First-principles data

oxygen on a monolayer of Fe on Fe on W(110) | the mean of r²SCAN and BEEF-vdW | O adatom adsorption energy (1/4 ML): -3.43 eV | energy to exchange the top two layers with adsorbed oxygen: 0.00 eV atom⁻¹
Cu Σ5(310) GB + C_i (site 1) + O_Cu (loose site) | PET-MAD (a learned potential) | GB segregation energy E_seg per defect: -0.6 eV | E_GB: -0.0100 J m-2 | excess volume ΔV/A: 1.40 angstrom
O–Si⁴⁺–O hop of N around site 80 (∠Si–O–Si = 138° and 171°) in model A of a-SiO2 | HSE06 (VASP, on a learned potential's structure) | energy change ΔE of the diffusion jump: -0.380 eV
Se for Si in plane 5 (site 1, with 1 Ge and 3 Si as neighbours) at a contact of amorphous Ti0.33(Si,Ge)0.67 on Si0.5Ge0.5, sample 4 | HSE06 with spin–orbit coupling | energy change on segregation from the bulk: -0.21 eV | electron Schottky barrier shift Δφ_Bn: -0.629 eV
Si migration along Si³⁺–O–C (C replacing Si⁴⁺) at the Si(110)/SiO2 interface under +4.0% strain (model D, crossing 32, ∠Si–O–Si = 178°) | HSE06 (VASP, on relaxed structures, arrangements: 3) | formation energy with the atom's chemical potential taken in crystalline Si: 2.40 eV
atomic oxygen on a -1% strained Re(0001) surface | r²SCAN (our DFT code, four layers) | O adatom adsorption energy (1/4 ML): -3.76 eV | perpendicular O–substrate stretch at θ = 1/4 ML: 550 1/cm
Se dopant occupying void site 2, surrounded by 2 Ti and 6 Si atoms, in the film of amorphous-Ti0.50Si0.50-on-Si contact sample 1 | DFT-r2SCAN | dopant-induced volume change: 13.1 Å³ | residual ΔE after dopant removal: 0.00080 eV | magnitude of the residual volume change after removing the dopant: 0.25 Å³
H atom moving along O-Si⁴⁺-O around site no. 20 (Si-O-Si bridges of 144° and 132°) at the interface between Si(001) and SiO2 in structural model A under a strain of +1.0% | HSE06 (CP2K, on relaxed structures, arrangements: 3) | formation energy with the atom's chemical potential taken in crystalline Si: 0.18 eV
O2 on a single ruthenium adlayer on the (0001) face of technetium with 1/4 of a monolayer of chemisorbed oxygen | BEEF-vdW (VASP, free layers: 2, k points: 12, layers: 4) | O2 dissociation barrier: 0.00 eV | dissociative adsorption energy of O2: -3.82 eV | surface work function φ prior to O2 adsorption: 5.27 eV
As-doped a-Ti0.50Si0.50/Si contact (sample 14, dopant on Si site 1 in plane 2, with 4 Si neighbors) | HSE06 with spin–orbit coupling | energy change on segregation from the bulk: -0.72 eV | electron Schottky barrier shift Δφ_Bn: -0.103 eV
B hopping along Si⁰-Si²⁺-O at a Si(001)/SiO2 interface, model B (entry 34: Si-Si 2.34 Å, Si-O-Si 145°) | HSE06 (CP2K, on relaxed structures) | energy change ΔE of the diffusion jump: 0.530 eV
oxygen on a monolayer of Ti on V on Ti(0001) | the mean of r²SCAN and BEEF-vdW | O adatom adsorption energy (1/4 ML): -6.21 eV | differential O adsorption energy from 1/4 to 1/2 ML: -5.70 eV | energy to exchange the top two layers with adsorbed oxygen: 0.38 eV atom⁻¹
a Σ17(530) grain boundary in Mo with C for its roomy atom | LDA (CP2K, on a learned potential's structure, mesh ang: 28, transmission mesh ang: 130) | specific resistance γ_R: 0.775 fΩ m²
a Σ5(210) grain boundary in Rh with O in hole 1 | r²SCAN (CP2K, on a learned potential's structure, mesh ang: 44, transmission mesh ang: 220) | specific resistance γ_R: 0.772 fΩ m²
a (21-30) grain boundary in Ru with S for its roomy atom | r²SCAN (CP2K, on a learned potential's structure, mesh ang: 28, transmission mesh ang: 130) | specific resistance γ_R: 0.961 fΩ m²
Ga substituting for Si on the film side of the interface between Si and amorphous Ti0.50Si0.50 (sample 8, site 13, coordinated by 6 Ti and 1 Si) | DFT-r2SCAN | dopant-induced volume change: 2.51 Å³ | residual ΔE after dopant removal: 0.0019 eV | magnitude of the residual volume change after removing the dopant: 0.024 Å³
O2 on a single rhodium adlayer on the (0001) face of ruthenium with 3/4 of a monolayer of chemisorbed oxygen | BEEF-vdW (VASP, free layers: 2, k points: 12, layers: 4) | O2 dissociation barrier: 1.32 eV | dissociative adsorption energy of O2: -0.56 eV | surface work function φ prior to O2 adsorption: 6.69 eV
oxygen chemisorbed on a one-atom-thick technetium overlayer on the (111) face of palladium at -3 percent strain | r²SCAN (VASP, four layers) | O adatom adsorption energy (1/4 ML): -3.71 eV | perpendicular O–substrate stretch at θ = 1/4 ML: 509 1/cm
(10-11) grain boundary in Ru with C at interstitial site 3, in a 2-fold supercell | DFT-r2SCAN | GB segregation energy E_seg per defect: -0.37 eV | E_GB: 0.35 J m-2 | excess volume ΔV/A: 0.291 angstrom | specific resistance γ_R: 0.481 fΩ m²
Σ = 9 (221) CSL boundary in cobalt containing an interstitial P atom at site 1 and F in place of the tightly packed host atom (cell enlarged 2-fold) | r²SCAN (our DFT code) | specific resistance γ_R: 0.985 fΩ m²
oxidative addition of the FH2Si–NH2 bond to AlH | ωB97M-V (PySCF, def2-TZVPD) | complex binding energy: 53.16 kJ/mol
P substituting for Si in the film (site 1, 2 Ti and 4 Si neighbors) of the amorphous Ti0.50Si0.50/Si contact (wide sample 4) | DFT-r2SCAN | dopant-induced volume change: -0.107 Å³ | residual ΔE after dopant removal: 0.0026 eV | magnitude of the residual volume change after removing the dopant: 0.14 Å³
Σ11(332) Cu grain boundary with S segregated to interstitial site 3 | r²SCAN (CP2K, on a learned potential's structure, mesh ang: 28, transmission mesh ang: 130) | specific resistance γ_R: 0.475 fΩ m²
oxidative addition of the H3CH2Si–NH2 bond to CF(OH) | CCSD(T) at the basis limit | complex binding energy: -58.76 kJ/mol | ΔE‡ for insertion: 54.24 kJ/mol | energy of reaction: -124.00 kJ/mol